Simulation summary

compound; symmetry; system; theory; remark; result
scheelite-type hafnium germanate; -; tungsten-on-germanium substitution, 1 out of 4; optB86b-vdW; -; "net spin magnetization integrated over the cell 2.001 μB; largest on-site spin moment 1.530 μB"
ordered Hg0.5Zn0.5O; I-42d; silver-on-mercury substitution, 1 out of 8; r²SCAN; -; "net spin magnetization integrated over the cell 1 μB; largest on-site spin moment 0.302 μB"
zircon-type ZrSiO4; -; antimony-on-zirconium substitution, 1 out of 8; TM; -; "net spin magnetization integrated over the cell 0.998 μB; largest on-site spin moment 0.325 μB"
Cu2InAlO4; Imm2; zinc-on-indium substitution, 1 out of 4; HSE06; -; net spin magnetization integrated over the cell 1 μB
Sr3CoPtO6; R-3c; Ga substituting for Pt, 1 in 4; r2SCAN+rVV10; -; "net spin magnetization integrated over the cell 13 μB; largest on-site spin moment 2.726 μB"
MgVO3; Cmcm; zinc-on-vanadium substitution, dopant: Zn, 25%; PBEsol; -; "net spin magnetization integrated over the cell 1 μB; largest on-site spin moment 0.526 μB"
MgNi2O4; I41/amd; gallium-on-magnesium substitution, 1 out of 4; LDA; -; "net spin magnetization integrated over the cell 9 μB; largest on-site spin moment 0.872 μB"
beta-copper(I) iodide; P-3m1; sulfur-on-iodine substitution, 1 out of 18; B3LYP; -; "net spin magnetization integrated over the cell 1 μB; largest on-site spin moment 0.155 μB"
SrLa2RuO6; R-3; neutral La vacancy, 30-atom cell; PBEsol; -; "net spin magnetization integrated over the cell 9 μB; largest on-site spin moment 1.672 μB"
Ga2Se2Te; I41md; zinc-on-gallium substitution, 1 out of 16; HSE06; doubtful; net spin magnetization integrated over the cell 1 μB
magnesium metasilicate ilmenite; -; gold-on-silicon substitution, 1 out of 8; r²SCAN; -; "net spin magnetization integrated over the cell 1 μB; largest on-site spin moment 0.377 μB"
ScInAlN3; P3m1; neutral interstitial nitrogen, calculated in a cell of 48 atoms; PBEsol; -; "net spin magnetization integrated over the cell 1 μB; largest on-site spin moment 0.345 μB"
Sr3Ca3As4P2; P-62m; neutral vacancy on the strontium sublattice, calculated in a cell of 36 atoms; PBEsol; doubtful; "net spin magnetization integrated over the cell 0.479 μB; largest on-site spin moment 0.029 μB"
Ba2LaRuO6; P-1; strontium-on-barium substitution, 1 out of 6; r2SCAN+D3(BJ)-ATM; not the ground state; "net spin magnetization integrated over the cell 9 μB; largest on-site spin moment 1.822 μB"
Sr6SeTe5; C2/m; neutral vacancy on the strontium sublattice (site 1 of 2), calculated in a cell of 36 atoms; PBEsol; doubtful: the moment doesn't fit the electron count, so bands are partly filled on this k-mesh; "net spin magnetization integrated over the cell 1.25 μB; largest on-site spin moment 0.158 μB"
germanium disulfide; I-42d; zinc-on-germanium substitution, 1 out of 10; LDA; -; "net spin magnetization integrated over the cell 1.917 μB; largest on-site spin moment 0.167 μB"
Ga4VO8; C2/m; Sn substituting for Ga (4-fold site), 1 in 8; LDA; -; "net spin magnetization integrated over the cell 2.945 μB; largest on-site spin moment 1.326 μB"
ZrNbO4F; P2221; lanthanum-on-zirconium substitution, 1 out of 4; LDA; doubtful; "net spin magnetization integrated over the cell 0.457 μB; largest on-site spin moment 0.048 μB"
Mg2MnCl6; -; neutral vacancy on the chlorine sublattice (next to 1 Mg and 2 Mn) in a sheet, calculated in a cell of 27 atoms; PBEsol+SOC; -; "net spin magnetization integrated over the cell 14 μB; largest on-site spin moment 4.439 μB; magnitude of the largest atomic orbital magnetic moment 0.006 μB"
Mn2CoAl; F-43m; Sn substituting for Co, 1 in 8; r²SCAN; doubtful: the run may have ended in a false, metastable or unconverged electronic or spin state; "net spin magnetization integrated over the cell 69 μB; largest on-site spin moment 3.889 μB"
AcIrH6; R-3m; cerium-on-actinium substitution, 1 out of 4; PBEsol; -; "net spin magnetization integrated over the cell 1 μB; largest on-site spin moment 0.960 μB"
In2Ga2P3As; Pm; lead-on-indium substitution (site 1 of 4), 1 out of 8; HSE06; doubtful; "net spin magnetization integrated over the cell 0.000 μB; largest on-site spin moment 0.000 μB"
CaH2F4; Fddd; neutral vacancy on the fluorine sublattice, calculated in a cell of 28 atoms; WC; -; "net spin magnetization integrated over the cell 1 μB; largest on-site spin moment 0.776 μB"
manganese selenide; I-4m2; neutral interstitial selenium, calculated in a cell of 32 atoms; r²SCAN; -; "net spin magnetization integrated over the cell 0.000 μB; largest on-site spin moment 4.426 μB"
zirconium tetrafluoride; I41/amd; bismuth-on-zirconium substitution, 1 out of 8; LDA; -; "net spin magnetization integrated over the cell 1 μB; largest on-site spin moment 0.238 μB"
CdZnO2; Cm; neutral Cd vacancy (site 2 of 4), 32-atom cell; r2SCAN+D3(BJ)-ATM; -; "net spin magnetization integrated over the cell 1.97 μB; largest on-site spin moment 0.436 μB"
K2AuP; Cmcm; Se substituting for P, 1 in 8; PBEsol; doubtful; "net spin magnetization integrated over the cell 0.260 μB; largest on-site spin moment 0.010 μB"
La3MnAlS7; P63; yttrium-on-lanthanum substitution, 1 out of 6; TASK; not the ground state; "net spin magnetization integrated over the cell 9.997 μB; largest on-site spin moment 4.486 μB"
MgSc2SnO6; R3; silver-on-magnesium substitution, 1 out of 4; PBEsol+SOC; -; "net spin magnetization integrated over the cell 0.993 μB; largest on-site spin moment 0.407 μB; magnitude of the largest atomic orbital magnetic moment 0.109 μB"
tetragonal SiS2; I-42d; V substituting for Si, 1 in 8; mBEEF; -; "net spin magnetization integrated over the cell 1 μB; largest on-site spin moment 1.225 μB"
Fe3O4; Amm2; Zr substituting for Fe (site 1 of 2), 1 in 18; HSEsol; -; "net spin magnetization integrated over the cell 4 μB; largest on-site spin moment 4.070 μB"
FeCr2O4; Cmcm; neutral Cr-on-Fe antisite, 42-atom cell; optB88-vdW; doubtful; "net spin magnetization integrated over the cell 0.170 μB; largest on-site spin moment 3.530 μB"